Calculated properties

Calculations on the 193Ir Mössbauer parameters of IrPdB (P21/m, #11) with r2SCAN yield a quadrupolar splitting for Ir of -3.95 mm/s, a Vzz(Ir) of -25.1 ×10²¹ V/m² and a (Vxx − Vyy)/Vzz at the Ir site of 0.35. With r2SCAN, we obtain for the 197Au Mössbauer parameters of Ba2PdAu (P4/mmm, #123) a quadrupolar splitting for Au of 0.43 mm/s, a Vzz(Au) of 4.06 ×10²¹ V/m² and a (Vxx − Vyy)/Vzz at the Au site of 0.00. Calculations on the 197Au Mössbauer parameters of CaAg3Au (I4mm, #107) with r2SCAN yield a quadrupolar splitting for Au of -3.16 mm/s, a Vzz(Au) of -29.8 ×10²¹ V/m² and a (Vxx − Vyy)/Vzz at the Au site of 0.00. With r2SCAN, we obtain for the 197Au Mössbauer spectrum of Pd6AuZn5 (Immm) a quadrupolar splitting for Au of -0.78 mm/s, a Vzz(Au) of -7.30 ×10²¹ V/m² and a (Vxx − Vyy)/Vzz at the Au site of 0.06. Calculations on the 197Au Mössbauer parameters of Pd3AuZn8 (C2/m, #12) with r2SCAN yield a quadrupolar splitting for Au of -1.80 mm/s, a Vzz(Au) of -16.9 ×10²¹ V/m² and a (Vxx − Vyy)/Vzz at the Au site of 0.01. With r2SCAN, we obtain for the 197Au Mössbauer spectrum of YAuO3 (P21/m) a quadrupolar splitting for Au of -2.02 mm/s, a Vzz(Au) of -17.5 ×10²¹ V/m² and a (Vxx − Vyy)/Vzz at the Au site of 0.74. With r²SCAN+rVV10, we obtain for the 197Au Mössbauer spectrum of FrK2Au3Sb2 (R-3m) a quadrupolar splitting for Au of -4.45 mm/s, a Vzz(Au) of -41.9 ×10²¹ V/m² and a (Vxx − Vyy)/Vzz at the Au site of 0.11. Calculations on the 197Au Mössbauer parameters of TiCuAu2 (Pmmn, #59) with r2SCAN yield a quadrupolar splitting for Au of 0.68 mm/s, a Vzz(Au) of 6.42 ×10²¹ V/m² and a (Vxx − Vyy)/Vzz at the Au site of 0.10. With r2SCAN, we obtain for the 197Au Mössbauer spectrum of Mn4AuZnN2 (Amm2) a quadrupolar splitting for Au of 0.69 mm/s, a Vzz(Au) of 6.31 ×10²¹ V/m² and a (Vxx − Vyy)/Vzz at the Au site of 0.46. Calculations on the 197Au Mössbauer parameters of Hf2AuGa2 (P4/mbm, #127) with r2SCAN yield a quadrupolar splitting for Au of -0.68 mm/s, a Vzz(Au) of -6.42 ×10²¹ V/m² and a (Vxx − Vyy)/Vzz at the Au site of 0.00. Calculations on the 193Ir Mössbauer parameters of Ti4IrGa (C2/m, #12) with r2SCAN yield a quadrupolar splitting for Ir of -2.29 mm/s, a Vzz(Ir) of -14.2 ×10²¹ V/m² and a (Vxx − Vyy)/Vzz at the Ir site of 0.51. With r2SCAN, we obtain for the 197Au Mössbauer spectrum of La2AuGa7 (P-4m2) a quadrupolar splitting for Au of -1.91 mm/s, a Vzz(Au) of -18.0 ×10²¹ V/m² and a (Vxx − Vyy)/Vzz at the Au site of 0.00. Calculations on the 197Au Mössbauer spectrum of RhAu2Sn4 (C2/m) with r2SCAN yield a quadrupolar splitting for Au of -2.08 mm/s, a Vzz(Au) of -19.5 ×10²¹ V/m² and a (Vxx − Vyy)/Vzz at the Au site of 0.15. Calculations on the 193Ir Mössbauer parameters of MnIr4 (I4/m, #87) with r2SCAN yield a quadrupolar splitting for Ir of 0.60 mm/s, a Vzz(Ir) of 3.75 ×10²¹ V/m² and a (Vxx − Vyy)/Vzz at the Ir site of 0.53. Calculations on the 197Au Mössbauer spectrum of Rb2K3AuP2 (P63/mmc) with r²SCAN+rVV10 yield a quadrupolar splitting for Au of -6.69 mm/s, a Vzz(Au) of -63.1 ×10²¹ V/m² and a (Vxx − Vyy)/Vzz at the Au site of 0.00. Calculations on the 197Au Mössbauer parameters of Ca2AgAu (Pmc21, #26) with r2SCAN yield a quadrupolar splitting for Au of 1.47 mm/s, a Vzz(Au) of 13.1 ×10²¹ V/m² and a (Vxx − Vyy)/Vzz at the Au site of 0.57. With r2SCAN, we obtain for the 197Au Mössbauer parameters of Rb2K2Au2O (Immm, #71) a quadrupolar splitting for Au of -0.27 mm/s, a Vzz(Au) of -2.40 ×10²¹ V/m² and a (Vxx − Vyy)/Vzz at the Au site of 0.60. Calculations on the 197Au Mössbauer spectrum of Sr3Au2Sn (P4/mmm) with r2SCAN yield a quadrupolar splitting for Au of 0.59 mm/s, a Vzz(Au) of 5.52 ×10²¹ V/m² and a (Vxx − Vyy)/Vzz at the Au site of 0.00. With r2SCAN, we obtain for the 193Ir Mössbauer parameters of Nb2IrAu (P4/mmm, #123) a quadrupolar splitting for Ir of 0.04 mm/s, a Vzz(Ir) of 0.26 ×10²¹ V/m² and a (Vxx − Vyy)/Vzz at the Ir site of 0.00. With r2SCAN, we obtain for the 197Au Mössbauer parameters of Pd8AuP2 (C2/m, #12) a quadrupolar splitting for Au of -0.22 mm/s, a Vzz(Au) of -2.06 ×10²¹ V/m² and a (Vxx − Vyy)/Vzz at the Au site of 0.34. Calculations on the 197Au Mössbauer spectrum of Ba2Au6Ge (P-3m1) with r2SCAN yield a quadrupolar splitting for Au of -1.47 mm/s, a Vzz(Au) of -12.6 ×10²¹ V/m² and a (Vxx − Vyy)/Vzz at the Au site of 0.82. Calculations on the 193Ir Mössbauer spectrum of La5Ir2 (C2/c) with r2SCAN yield a quadrupolar splitting for Ir of 4.56 mm/s, a Vzz(Ir) of 28.0 ×10²¹ V/m² and a (Vxx − Vyy)/Vzz at the Ir site of 0.59. With r2SCAN, we obtain for the 193Ir Mössbauer spectrum of Li3Mg2IrO6 (C2/m) a quadrupolar splitting for Ir of 3.57 mm/s, a Vzz(Ir) of 23.1 ×10²¹ V/m² and a (Vxx − Vyy)/Vzz at the Ir site of 0.01. Calculations on the 197Au Mössbauer parameters of K4Au2SbAs (Amm2, #38) with r²SCAN+rVV10 yield a quadrupolar splitting for Au of -5.24 mm/s, a Vzz(Au) of -49.4 ×10²¹ V/m² and a (Vxx − Vyy)/Vzz at the Au site of 0.10.